Computed values

TASK on r2SCAN+rVV10 geometries run on ferroelectric Pca2_1 Hf0.5Zr0.5O2(111) film sandwiched between Ru(0001) electrodes under short-circuit conditions, 6 cation planes thick, ordered alloy, at -1% biaxial strain, hcp Ru strained to fit the film, abrupt single-domain model, polarization counted from cubic fluorite (remark: not checked against measurements) finished: through-thickness electric field in the film (positive along P, negative against it) = 1.7 MV/cm